Simulation summary

A Hf dopant on a Ti site in Ni2 Te3 Ti1 (space group P2_1/m, No. 11) (1/4 substitution) was studied in rVV10, where its substitution energy equals -0.14 eV.

Within DFT-PBEsol, Zn substituting for Al (next to 3 As and 1 P) in Al2BPAs2 (space group P3m1) (1 in 8) (remark: doubtful) is found to have a substitution energy of 0.71 eV.

A Sr dopant on a Ti site in Au2 Ti1 (space group I4/mmm, No. 139) (1/9 substitution) was studied in DFT-r2SCAN (remark: doubtful: it includes the strain energy of another functional's geometry), where its substitution energy equals 1.08 eV.

Within PET-MAD-S 1.6 (machine-learned potential), an Al dopant on a Si site in Si1 W2 (space group Fddd, No. 70) (1/12 substitution) is found to have a substitution energy of 0.62 eV.

Within PET-OMat-S (machine-learned potential), Fe substituting for Ni in Rb2Co2NiS4 (space group Fmmm) (1 in 4) is found to have a substitution energy of 0.11 eV.

Within AM05, a Sb dopant on a Ge site (site 1 of 4) in Ge7 Si5 Sn2 (space group I-4m2, No. 119) (1/14 substitution) is found to have a substitution energy of 0.86 eV.

Within DFT-PBEsol, As substituting for P (6-fold site) in Mo2P3 (space group P-6m2) (1 in 21) is found to have a substitution energy of 1.03 eV.

Within DFT-PBEsol, Sb substituting for Ge (site 3 of 6) in Sn2SiGe3 (space group P1) (1 in 12) (remark: doubtful) is found to have a substitution energy of 0.42 eV.

A S dopant on a Se site (6-fold site) in Sb2 Se2 Te1 (space group R3m, No. 160) (1/14 substitution) was studied in r2SCAN+D3(BJ), where its substitution energy equals -0.06 eV.

An In dopant on a Sn site (site 3 of 4) in ordered Sn0.5Ge0.5Te (space group Cm, No. 8) (1/12 substitution) was studied in DFT-PBEsol, where its substitution energy equals 0.15 eV.

A Pt dopant on a Fe site in Cr6 Fe1 Mn1 (space group P4/mmm, No. 123) (1/4 substitution) was studied in DFT-PBEsol (remark: doubtful), where its substitution energy equals 0.22 eV.

Within PET-OMat-S (machine-learned potential), a Bi dopant on a Se site (site 3 of 3) in Mo1 Nb1 Se3 Te1 (space group P-3m1, No. 164) (1/18 substitution) (remark: doubtful: it includes the strain energy of another functional's geometry) is found to have a substitution energy of 1.52 eV.

A La dopant on a Ba site (site 3 of 4) in Ba7 In3 O2 (space group P2/m, No. 10) (1/14 substitution) was studied in DFT-r2SCAN, where its substitution energy equals -0.31 eV.

Within DFT-HSE06, Si substituting for Ga (site 3 of 3) in Ga3Al4N7 (space group Cm) (1 in 6) is found to have a substitution energy of 0.67 eV.

Within rVV10, a Cr dopant on a Mo site in Mo1 S4 Se2 W2 (space group P-6m2, No. 187) (1/4 substitution) is found to have a substitution energy of 0.62 eV.

A Ga dopant on an Al site in P-Ti3AlC (1/8 substitution) was studied in PET-OMAD-S (machine-learned potential), where its substitution energy equals -0.21 eV.

Within DFT-r2SCAN, a Si dopant on an Al site in Al1 Ga1 S2 Se1 (space group Cm, No. 8) (1/6 substitution) is found to have a substitution energy of 3.14 eV.

A F dopant on a S site (3-fold site) in a sheet of S3 Sc2 (1/21 substitution) was studied in DFT-HSE06 (remark: doubtful: it includes the strain energy of another functional's geometry), where its substitution energy equals -1.80 eV.

A Mg dopant on a Ti site in Co3 Ta1 Ti2 (space group P4/mmm, No. 123) (1/8 substitution) was studied in DFT-PBEsol, where its substitution energy equals 0.75 eV.

Within DFT-HSE06, Ge substituting for Ti in TiCu2Al (space group Fm-3m) (1 in 8) is found to have a substitution energy of 1.60 eV.

Within DFT-PBEsol, a Si dopant on a P site in Hg1 P1 Sb1 (space group P3m1, No. 156) (1/24 substitution) is found to have a substitution energy of 0.23 eV.

Within vdW-DF-cx, an Y dopant on a Ba site in Ba2 La1 O6 Ta1 (space group R-3, No. 148) (1/8 substitution) (remark: doubtful: it includes the strain energy of another functional's geometry) is found to have a substitution energy of 1.34 eV.

A Cu dopant on a Ga site in Co1 Ga1 Sn1 (space group F-43m, No. 216) (1/8 substitution) was studied in DFT-r2SCAN, where its substitution energy equals 0.76 eV.

Within DFT-HSE06, an Au dopant on a Cu site in Cu1 Mg6 Pd2 (space group P-3m1, No. 164) (1/4 substitution) is found to have a substitution energy of -1.01 eV.

Within r2SCAN+SOC, Ru substituting for Pb in PbO2 (space group Pnma) (1 in 8) (remark: doubtful: it includes the strain energy of another functional's geometry) is found to have a substitution energy of -0.69 eV.

Within DFT-r2SCAN, a Ba dopant on a K site in Cu1 F6 K2 Ni1 (space group I4/mmm, No. 139) (1/6 substitution) (remark: doubtful: the cells may be in different spin or electronic states, so their differences needn't come from the stated change) is found to have a substitution energy of -2.62 eV.

An Au dopant on a Pt site in Nb2 Pt1 Si2 (space group C2/m, No. 12) (1/6 substitution) was studied in DFT-HSE06, where its substitution energy equals 2.03 eV.

F substituting for O (1-fold site) in SrFeCr2O8 (space group P-3) (1 in 24) was studied in DFT-HSE06 (remark: doubtful: the cells may be in different spin or electronic states, so their differences needn't come from the stated change), where its substitution energy equals -2.55 eV.

A Sn dopant on a Sb site (site 2 of 4) in ordered In0.8Al0.2As0.2Sb0.8 (space group Imm2, No. 44) (1/12 substitution) was studied in DFT-PBEsol, where its substitution energy equals 0.75 eV.

Within DFT-PBEsol, a Hg dopant on a Tl site in Al1 F6 Na1 Tl2 (space group Fm-3m, No. 225) (1/8 substitution) is found to have a substitution energy of 2.45 eV.

Within PET-OMat-S (machine-learned potential), a Cu dopant on an Au site (14-fold site) in Au4 Ca3 Sn1 (space group R-3m, No. 166) (1/16 substitution) is found to have a substitution energy of 1.26 eV.

Within DFT-r2SCAN, Ni substituting for Co (site 1 of 3) in RuCo5Al6 (space group C2/m) (1 in 15) is found to have a substitution energy of -0.21 eV.